Simulation summary

We ran r²SCAN+rVV10 on CdZnS2 (I-42d) and found that its V/N is 22.0 Å³ per atom.
When K2LiVO4 (I-4) is calculated with r²SCAN, the ρ is 2.77 g/cm^3, the energy above the convex hull of competing phases is 28 meV per atom and the atomisation energy per atom is 4.84 eV per atom.
When brownmillerite La2Co2O5 is calculated with r²SCAN+U, the magnetic moment is 0.00 μB per atom.
When Ni3Te4 (Fd-3m) is calculated with PBE, the V/N is 22.1 Å³ per atom.
We ran r²SCAN on Ti6Co8Ni8Si7 (Fm-3m) and found that its ρ is 6.98 g/cm^3, its energy above the convex hull of competing phases is 61 meV per atom, its atomisation energy per atom is 5.29 eV per atom and its total DOS at the Fermi energy is 0.89 per eV per atom.
We ran r²SCAN on CeSc3Al4 (R-3m) and found that its maximum local moment m_max is 0.82 Bohr magnetons, its μ_0M_s is 0.00 T, its unsigned degree of spin polarisation at E_F is 0.0 % and its E(lowest non-FM order) − E(FM) is -7 meV per magnetic atom.
When AuF3 (C2/c) is calculated with r²SCAN+rVV10, the V/N is 14.5 Å³ per atom.
We ran r²SCAN on ZrMn2P2 (I4/mmm) and found that its maximum local moment m_max is 2.12 Bohr magnetons, its μ_0M_s is 0.00 T, its unsigned degree of spin polarisation at E_F is 0.0 % and its E(lowest non-FM order) − E(FM) is -14 meV per magnetic atom.